First-principles data

Task: estimate the derived from G0W0@HSE06 result for scheelite-type barium tungstate.
Answer: widening of HSE06's gap by G0W0 1.35 eV

Q: What does derived from G0W0@HSE06 give for Cd₃BeTe₄ in #121?
A: The widening of HSE06's gap by G0W0 is 0.44 eV.

Q: What does derived from G0W0@HSE06 give for Tl₂Sr₂O₅ in #46 (start: HSE06)?
A: The widening of HSE06's gap by G0W0 is 0.54 eV.

Q: What does derived from G0W0@HSE06 give for HgCd2Se2S in Cmc21?
A: The widening of HSE06's gap by G0W0 is 0.35 eV.

Task: estimate the derived from G0W0@HSE06 result for CsBa2Al2F11 in I4/mmm.
Answer: widening of HSE06's gap by G0W0 2.84 eV

Task: estimate the derived from G0W0@HSE06 result for PtSi3P2 in P1.
Answer: widening of HSE06's gap by G0W0 0.17 eV

Task: estimate the derived from G0W0@HSE06 result for Tl₃PmSe₃ in #11 (remark: 4f levels left out).
Answer: widening of HSE06's gap by G0W0 0.49 eV

Task: estimate the derived from G0W0@HSE06 result for ZnInAsTe in #160.
Answer: widening of HSE06's gap by G0W0 0.30 eV